DFT results

Calculations on Cs2PtCl2Br2 (space group Pmm2, No. 25) with r2SCAN meta-GGA (remark: doubtful) yield an electron effective mass of 1.05 m0.

Calculations on AgCu2AsS4 (space group Pmn21) with r2SCAN meta-GGA yield an electron effective mass of 0.12 m0.

With HSEsol, we obtain for LiAgS (space group F-43m) an electron effective mass of 0.20 m0.

With r2SCAN+D4, we obtain for ordered Ga0.5Al0.5Sb (space group Pmm2, No. 25) (remark: doubtful) an electron effective mass of 0.15 m0.

Calculations on Cd2SiTe4 (space group I-42m, No. 121) with DFT-LDA yield an electron effective mass of 0.75 m0.

Calculations on AlInGa4P2As4 (space group C222, No. 21) with PBEsol+D3 yield an electron effective mass of 0.07 m0.

Calculations on Sc2GaCu3O6 (space group C2/m, No. 12) with GGA-PBEsol (remark: doubtful: it relaxed to a cell whose proportions differ from the given one's by over 8%) yield an electron effective mass of 0.68 m0.

With HSE03, we obtain for CaFe2S4 (space group I4/m, No. 87) (remark: doubtful) an electron effective mass of 1.97 m0.

With r2SCAN meta-GGA, we obtain for BaAlInO4 (space group P63, No. 173) an electron effective mass of 0.43 m0.

With vdW-DF3-opt2, we obtain for Ga2TeSSe (space group Cc, No. 9) an electron effective mass of 0.36 m0.

Calculations on Sc2YGaN4 (space group C2/m, No. 12) with r2SCAN meta-GGA yield an electron effective mass of 0.36 m0.

Calculations on SrCO3 (space group P21/m) with r2SCAN meta-GGA yield an electron effective mass of 1.25 m0.

With r2SCAN+rVV10, we obtain for CsAuTe (space group Cmcm, No. 63) an electron effective mass of 0.47 m0.

With mBEEF, we obtain for BTeF (space group Amm2, No. 38) an electron effective mass of 0.61 m0.

With r2SCAN meta-GGA, we obtain for Cd2YBiO6 (space group R3, No. 146) an electron effective mass of 0.29 m0.

Calculations on RbTaF6 (rubidium hexafluorotantalate) (space group Fm-3m, No. 225) with GGA-PBEsol (remark: doubtful) yield an electron effective mass of 7.60 m0.

Calculations on CuAgTe4O10 (space group P-1, No. 2) with r2SCAN+D3(BJ) yield an electron effective mass of 1.04 m0.

With r2SCAN meta-GGA, we obtain for Cs5CuSbAs (space group R3m, No. 160) an electron effective mass of 0.47 m0.

With GGA-PBEsol, we obtain for Cs2PdH6 (space group Fm-3m, No. 225) an electron effective mass of 1.03 m0.

Calculations on KNa2Au3P2 (space group R-3m, No. 166) with AM05 yield an electron effective mass of 0.24 m0.

Calculations on Bi2Si2O7 (space group C2/m, No. 12) with mBEEF yield an electron effective mass of 0.78 m0.

With r2SCAN meta-GGA, we obtain for Pb2ZnO2BrCl (space group Cm, No. 8) an electron effective mass of 0.44 m0.

With AM05, we obtain for MgSiF6 (magnesium silicofluoride) (space group R-3, No. 148) an electron effective mass of 0.55 m0.

Calculations on Na2CdGeS4 (space group I-4, No. 82) with GGA-PBEsol yield an electron effective mass of 0.29 m0.

With AM05+U, we obtain for AgCuScAlS4 (space group I-4, No. 82) an electron effective mass of 1.42 m0.

With r2SCAN meta-GGA, we obtain for In4Bi3SbS12 (space group Pm, No. 6) an electron effective mass of 0.43 m0.

Calculations on ordered LiZnP0.5Sb0.5 (space group R3m, No. 160) with HSE06 hybrid DFT yield an electron effective mass of 0.14 m0.

Calculations on LaAgOSe (space group P4/nmm, No. 129) with GGA-PBEsol yield an electron effective mass of 0.24 m0.

Calculations on LiYAuAl (space group F-43m, No. 216) with GGA-PBEsol yield an electron effective mass of 0.55 m0.

With revTPSS, we obtain for ZrPb3O8 (space group C222, No. 21) an electron effective mass of 0.26 m0.

With GLLB-SC, we obtain for AuBr (gold monobromide) (space group I41/amd, No. 141) an electron effective mass of 0.81 m0.

With LMBJ, we obtain for Au2CaSnSe2Te2 (space group C2, No. 5) an electron effective mass of 0.85 m0.